{"formula": "K5AgS3", "sg": "P-62m", "case": "+3% biaxial strain in the (0001) plane", "xc": "PBEsol", "remark": "doubtful", "mean electronic relative permittivity": 4.021, "long-wavelength refractive index (mean over directions)": 2.005}